Simulation summary

According to DFT-r2SCAN, AuPdNb (I4mm) has a wavelength of the reflectance dip of 410 nm and a minimum reflectance of the dip of 45 %.
According to DFT-r2SCAN, MoTa₂Ti₃ (P1̄) has an average net Bader charge per Ti atom of 0.85 e, an average net Bader charge per Ta atom of -0.55 e and an average net Bader charge per Mo atom of -1.47 e.
At the r²SCAN+U level, KCr(C2O4)2·2H2O (C2/m) shows a mean local plus induced spin moment per Cr atom of 3 μB.
At the r²SCAN+U+rVV10 level, CuZn2Cl6 (C2/c) shows a magnitude of the Zn quadrupole coupling constant of 5.50 MHz and a highest nuclear quadrupole resonance frequency of zinc of 1.60 MHz.